| Crystal | System | Theory | Remark | Result |
|---|---|---|---|---|
| hydroxylated monoclinic HfO2(-111), with 2.3 terminal OH and 2.3 bridging OH per nm² | C atom (in C5MoO5; bonded to O and Mo; C-O 1.14 Å, C-Mo 2.08 Å; one of 4 alike) of the adsorbed product of the step Mo(CO)6 → Mo(CO)5* + CO, coverage 0.76 per nm² | r²SCAN ΔSCF on r²SCAN+rVV10 geometries | its lab check passed, but had no case like this; the product may have lower forms | C 1s binding energy (referenced to the vacuum level of the adsorbate-free surface, calibrated to one measured line) 292.18 eV |
| clean (001)-oriented C54 TiSi2 surface | C atom (bonded to H, O and 2 C) of intact adsorbed iPrOH, surface coverage 0.64 nm⁻² | r²SCAN ΔSCF on r²SCAN+rVV10 geometries | its lab check passed, but had no case like this; the thin slab distorts; the surface is metastable, as it has a lower form | C 1s binding energy (referenced to the Fermi level, calibrated to one measured line) 287.58 eV |
| clean (100) surface of TiN | C atom (in C3H7Cl2Si; bonded to 3 H and C) of reacted Si(nPr)Cl3 (split into C3H7Cl2Si (on Ti) and Cl (on Ti)), surface coverage 0.86 nm⁻² | r²SCAN ΔSCF on r²SCAN+rVV10 geometries | its lab check passed, but had no case like this; other products may be lower | C 1s binding energy (referenced to the Fermi level, calibrated to one measured line) 285.38 eV |
| amorphous SiO2 with 4.1 OH per nm² | C atom (in C3H7AlO; bonded to H, O and 2 C) of the adsorbed product of the step O-H* + O-AlMe(OiPr)* → (O)2Al(OiPr)* + CH4 (earlier: AlMe2(OiPr) monomer binds at O-H and loses Me as CH4), coverage 0.69 per nm² | r²SCAN ΔSCF on r²SCAN+rVV10 geometries | its lab check passed, but had no case like this; one small patch, and a learned potential made the glass; the surface is metastable, as it has a lower form; the product may have lower forms | C 1s binding energy (referenced to the vacuum level of the adsorbate-free surface, calibrated to one measured line) 292.49 eV |
| adsorbate-free Rh(111) | C atom (bonded to 3 H and N; one of 6 alike) of intact adsorbed ZrCp(NMe2)3, surface coverage 1.01 nm⁻² | RPBE ΔSCF on r²SCAN+rVV10 geometries | its lab check passed, but had no case like this | C 1s binding energy (referenced to the Fermi level, calibrated to one measured line) 285.36 eV |
| Ru(0001), with a quarter layer of O in hcp hollows (2×2) | C atom (bonded to 3 H and N; one of 2 alike) of intact adsorbed HNMe2, coverage 0.99 per nm² | RPBE ΔSCF on r²SCAN+rVV10 geometries | its lab check passed, but had no case like this | C 1s binding energy (referenced to the Fermi level, calibrated to one measured line) 285.47 eV |
| Mo(110) surface with a 1/2 ML (2×1) oxygen overlayer in threefold sites | C atom (in CH3; bonded to 3 H, and to 3 Mo of the surface) of reacted GaMe3 (split into C2H6Ga (on O) and CH3 (on Mo)), surface coverage 0.89 nm⁻² | r²SCAN ΔSCF on r²SCAN+rVV10 geometries | its lab check passed, but had no case like this; other products may be lower | C 1s binding energy (referenced to the Fermi level, calibrated to one measured line) 283.76 eV |
| gaseous 1-dimethylamino-2-methyl-2-propanol (Hdmamp) | C atom (bonded to O and 3 C), free gas-phase molecule | HSE06 ΔSCF on r²SCAN+rVV10 geometries | - | C 1s CEBE (vs. vacuum, calibrated to one measured line) 291.87 eV; ΔE_B(C 1s) relative to C bound to 4 H in CH4(g) 1.03 eV |
| gaseous methoxo(methyl)bis(methylcyclopentadienyl)zirconium (Zr(MeCp)2Me(OMe)) | C atom (bonded to H, 2 C and Zr; C-C 1.41 to 1.42 Å, C-Zr 2.56 Å; one of 4 alike), free gas-phase molecule | r²SCAN ΔSCF on r²SCAN+rVV10 geometries | its lab check passed, but lacked some of these elements | C 1s CEBE (vs. vacuum, calibrated to one measured line) 289.75 eV; ΔE_B(C 1s) relative to C bound to 4 H in CH4(g) -1.09 eV; initial-state contribution to the C 1s core-level shift relative to C bonded to 4 H in gas-phase CH4 0.64 eV; core-hole screening part of the C 1s CLS relative to C coordinated to 4 H in an isolated CH4 molecule -1.73 eV |
| hydroxyl-covered monoclinic ZrO2(-111) with a bridging OH density of 4.5 × 10¹⁴ cm⁻² | C atom (in C6H5S; bonded to H and 2 C; one of 5 alike) of reacted PhSH (split into C6H5S (on Zr) and H (on O)), surface coverage 0.75 nm⁻² | HSE06 ΔSCF on r²SCAN+rVV10 geometries | its lab check passed, but had no case like this; other products may be lower | C 1s binding energy (referenced to the vacuum level of the adsorbate-free surface, calibrated to one measured line) 288.94 eV |
| adsorbate-free Cu(111) | C atom (in C4FeO4; bonded to O and Fe; one of 2 alike) of reacted Fe(CO)5 (split into C4FeO4 (on Cu) and CO (on Cu)), surface coverage 1.14 nm⁻² | RPBE ΔSCF on r²SCAN+rVV10 geometries | its lab check passed, but had no case like this; other products may be lower | C 1s binding energy (referenced to the Fermi level, calibrated to one measured line) 285.89 eV |
| clean (110) surface of RuAl | C atom (in C10H9Ru; bonded to H and 2 C, and to 2 Ru of the surface) of reacted RuCp2 (split into C10H9Ru (on Al and Ru) and H (on Ru)), surface coverage 1.00 nm⁻² | PBEsol ΔSCF on r²SCAN+rVV10 geometries | its lab check passed, but had no case like this; other products may be lower | C 1s binding energy (referenced to the Fermi level, calibrated to one measured line) 284.83 eV |
| amorphous HfO2 capacitor with Ti3AlC(001) electrodes | C atom (bonded to 5 Ti at 2.06 to 2.10 Å and 1 Al at 2.07 Å; bonded to the added Al; 1.9 Å into the electrode from the electrode's outer plane) at Al on Ti's site (in the electrode's outer plane) in a stack | LAK ΔSCF on r²SCAN geometries | atoms' shifts narrowly missed their lab check; one small model of the interface; the stack's own moments are left out | C 1s binding energy relative to the Fermi level, calibrated to one measured line 282.18 eV; C 1s BE shift vs. the mean BE inside the defect-free electrode 0.07 eV |
| Si3N4 (amorphous, 4.3 NH2 + 4.3 NH per nm²) | C atom (bonded to 3 H and Ga; one of 3 alike) of intact adsorbed GaMe3, surface coverage 0.86 nm⁻² | PBEsol ΔSCF on r²SCAN+rVV10 geometries | its lab check passed, but had no case like this; one small patch, and a learned potential made the glass; the surface is metastable, as it has a lower form | C 1s binding energy (referenced to the vacuum level of the adsorbate-free surface, calibrated to one measured line) 287.36 eV |
| gaseous tetraisopropoxotitanium (Ti(OiPr)4) | C atom (bonded to 3 H and C; one of 8 alike), free gas-phase molecule | HSE06 ΔSCF on r²SCAN+rVV10 geometries | - | C 1s CEBE (vs. vacuum, calibrated to one measured line) 290.16 eV; ΔE_B(C 1s) relative to C bound to 4 H in CH4(g) -0.68 eV |
| clean (10-10) surface of GaN | C atom (bonded to 3 H and C) of intact adsorbed EtOH, surface coverage 1.01 nm⁻² | r²SCAN ΔSCF on r²SCAN+rVV10 geometries | its lab check passed, but had no case like this; at best metastable, as a reacted form is lower | C 1s binding energy (referenced to the vacuum level of the adsorbate-free surface, calibrated to one measured line) 290.06 eV |
| Ir(111), with a quarter layer of O in fcc hollows (2×2) | C atom (in C2H5Ga; bonded to 2 H, C and Ga) of reacted GaEt3 (split into C2H5Ga (on Ir and O), C2H5 (on O) and C2H5 (on Ir)), coverage 0.98 per nm² | RPBE ΔSCF on r²SCAN+rVV10 geometries | its lab check passed, but had no case like this; other products may be lower | C 1s binding energy (referenced to the Fermi level, calibrated to one measured line) 283.59 eV |
| adsorbate-free W(110) | C atom (in C4H10AlO; bonded to 3 H and Al) of reacted AlMe2(OiPr) (split into C4H10AlO (on W) and CH3 (on W)), surface coverage 0.88 nm⁻² | r²SCAN ΔSCF on r²SCAN+rVV10 geometries | its lab check passed, but had no case like this; other products may be lower; a charge-transfer final state, so the main line may lie higher | C 1s binding energy (referenced to the Fermi level, calibrated to one measured line) 283.65 eV |
| clean Si(100)-p(2×2) with buckled dimers | C atom (bonded to O and W; C-O 1.14 Å, C-W 2.06 Å; one of 3 alike) of intact adsorbed W(CO)6, surface coverage 0.85 nm⁻² | r²SCAN ΔSCF on r²SCAN+rVV10 geometries | its lab check passed, but had no case like this; at best metastable, as a reacted form is lower; less sure, as electrons probably drifted into a level that the hole pulls down | C 1s binding energy (referenced to the vacuum level of the adsorbate-free surface, calibrated to one measured line) 292.13 eV |
| bare Ge(100), with buckled dimers (p(2×2)) | C atom (bonded to H, O and 2 C) of intact adsorbed iPrOH, coverage 0.78 per nm² | PBEsol ΔSCF on r²SCAN+rVV10 geometries | less sure, as electrons probably drifted into a level that the hole pulls down | C 1s binding energy (referenced to the vacuum level of the adsorbate-free surface, calibrated to one measured line) 291.63 eV |
| bare amorphous InGaZnO4 substrate | C atom (bonded to 3 H and C) of intact adsorbed EtOH, surface coverage 0.86 nm⁻² | PBEsol ΔSCF on r²SCAN+rVV10 geometries | its lab check passed, but had no case like this; one small patch, and a learned potential made the glass | C 1s binding energy (referenced to the vacuum level of the adsorbate-free surface, calibrated to one measured line) 290.74 eV |
| hydroxylated anatase TiO2(001) surface (4.7 terminal OH/nm²) | C atom (in C6H6N; bonded to H and 2 C; one of 5 alike) of the adsorbed product of the step OH* + aniline → NHPh* + H2O, surface coverage 0.78 nm⁻² | HSE06 ΔSCF on r²SCAN+rVV10 geometries | the real surface's full reconstruction is left out; the product may have lower forms | C 1s binding energy (referenced to the vacuum level of the adsorbate-free surface, calibrated to one measured line) 289.32 eV |
| bare alpha-Al2O3 (0001) | C atom (in CH3; bonded to 3 H, and to Al of the surface; one of 2 alike) of reacted GaMe3 (split into CH3Ga (on O) and 2 × CH3 (on Al)), surface coverage 0.73 nm⁻² | r²SCAN ΔSCF on r²SCAN+rVV10 geometries | its lab check passed, but had no case like this; other products may be lower | C 1s binding energy (referenced to the vacuum level of the adsorbate-free surface, calibrated to one measured line) 287.83 eV |
| bare GaAs(110) | C atom (bonded to 2 H, O and C) of intact adsorbed EtOH, coverage 0.74 per nm² | HSE06 ΔSCF on r²SCAN+rVV10 geometries | its lab check passed, but had no case like this; less sure, as electrons probably drifted into a level that the hole pulls down | C 1s binding energy (referenced to the vacuum level of the adsorbate-free surface, calibrated to one measured line) 292.00 eV |